| crystal | space group | case | method | result |
|---|---|---|---|---|
| AlBNAs | R3m | (11-20) surface plane, 6.5-Å-thick slab | PET-OMAD-S (machine-learned potential) | E_surf 1.2 J/m2 |
| rutile CrO2 | P42/mnm | - | vdW-DF-cx | mean density of states in a window of roughly ±0.2 eV centred on E_F 0.234 states/eV per atom; spin polarization near E_F 100 %; max. atomic spin moment m_s 2.053 μ_B |
| Ta5NbW6 | Cm | - | revPBE | mean density of states in a window of roughly ±0.4 eV centred on E_F 0.700 states/eV per atom |
| SnSiO4 | Cmmm | - | rigid-ion Morse (force field) | bulk modulus K 259 GPa |